DFT results

BaLaPt (space group P4/nmm) by HSE06 (remark: doubtful) => density of electronic states g(E) within roughly 0.2 eV on either side of the Fermi level 0.821 states/eV per atom
Al5 Co1 Ni4 (space group P3m1, No. 156), -3.6% equibiaxial strain in (0001), other strain components zero by PBEsol => density of electronic states g(E) within roughly 0.2 eV on either side of the Fermi level 0.685 states/eV per atom, spin polarization around the Fermi energy -20.37 %, maximum spin magnetic moment on a single atom 0.980 μ_B, E_strained − E_unstrained 36.25 meV per atom, mean biaxial stress (tension positive) -13.98 GPa
Ga2 Hf2 Ir1 Mn2 Rh1 (space group P-4m2, No. 115) by PBEsol => density of electronic states g(E) within roughly 0.2 eV on either side of the Fermi level 1.166 states/eV per atom, spin polarization around the Fermi energy -92.25 %, maximum spin magnetic moment on a single atom 1.192 μ_B
Ag1 Au1 Ga2 Sm1 (space group P4/nmm, No. 129) by rVV10+U => density of electronic states g(E) within roughly 0.2 eV on either side of the Fermi level 0.518 states/eV per atom, spin polarization around the Fermi energy -1.83 %, maximum spin magnetic moment on a single atom 5.941 μ_B
Pt3 W1 (space group P4/mmm, No. 123) by BEEF-vdW => density of electronic states g(E) within roughly 0.2 eV on either side of the Fermi level 0.786 states/eV per atom, average Fermi velocity 5.064 10⁵ m/s
Ni1 Pd1 Pt2 Zr4 (space group Pm, No. 6), under biaxial strain of -0.8% in the (001) plane by HSE06 => density of electronic states g(E) within roughly 0.2 eV on either side of the Fermi level 0.524 states/eV per atom, E_strained − E_unstrained 1.167 meV per atom, mean biaxial stress (tension positive) -1.348 GPa
SrAg2Al3 (space group P6/mmm) by HSE06 => density of electronic states g(E) within roughly 0.2 eV on either side of the Fermi level 0.208 states/eV per atom
Ag3 Cu1 Sr4 Zn2 (space group Cm, No. 8), under biaxial strain of +2% in the (001) plane by r2SCAN+D3(BJ) => density of electronic states g(E) within roughly 0.2 eV on either side of the Fermi level 0.482 states/eV per atom
B8 aluminum phosphide, under biaxial strain of -0.75% in the (11-20) plane by PBEsol => density of electronic states g(E) within roughly 0.2 eV on either side of the Fermi level 0.169 states/eV per atom, average Fermi velocity 5.930 10⁵ m/s, E_strained − E_unstrained 1.222 meV per atom, mean biaxial stress (tension positive) -1.519 GPa
La4RhAg3 (space group Pmm2), -2.25% biaxial strain in the (100) plane, other dimensions held by PBEsol => density of electronic states g(E) within roughly 0.2 eV on either side of the Fermi level 0.918 states/eV per atom, E_strained − E_unstrained 12.38 meV per atom, mean biaxial stress (tension positive) -3.498 GPa
rock salt neptunium monotelluride by PBEsol => density of electronic states g(E) within roughly 0.2 eV on either side of the Fermi level 4.194 states/eV per atom, average Fermi velocity 0.856 10⁵ m/s, spin polarization around the Fermi energy 89.76 %, arithmetic mean of the Voigt and Reuss shear moduli 30.53 GPa, Hill-averaged Young's modulus 79.41 GPa, elastic stiffness coefficient c11 198.9 GPa
gamma-Cu3Sn (space group Fm-3m, No. 225), at a pressure of 16 GPa by PBEsol => density of electronic states g(E) within roughly 0.2 eV on either side of the Fermi level 0.193 states/eV per atom, average Fermi velocity 13.06 10⁵ m/s
Ag2 Al1 Cu1 Se4 (space group I-4, No. 82), under uniaxial strain of +1.2% in the [001] direction by PBEsol => density of electronic states g(E) within roughly 0.2 eV on either side of the Fermi level 0.717 states/eV per atom, E_strained − E_unstrained 0.175 meV per atom, uniaxial stress σ (positive in tension) 0.257 GPa
Ta7Cr (space group I4/mmm) by HSE06 => density of electronic states g(E) within roughly 0.2 eV on either side of the Fermi level 1.012 states/eV per atom
SnGe5Pb2 (space group Pmm2), -0.75% uniaxial strain along [001] by r²SCAN => density of electronic states g(E) within roughly 0.2 eV on either side of the Fermi level 0.115 states/eV per atom, E_strained − E_unstrained 0.280 meV per atom, uniaxial stress σ (positive in tension) -0.398 GPa
Al1 Fe5 Ga2 (space group I4/mmm, No. 139), ferromagnetic configuration by rMS-RPBEl (remark: doubtful: it relaxed to a cell whose proportions differ from the given one's by over 8%) => density of electronic states g(E) within roughly 0.2 eV on either side of the Fermi level 0.695 states/eV per atom, spin polarization around the Fermi energy -45.94 %, maximum spin magnetic moment on a single atom 2.540 μ_B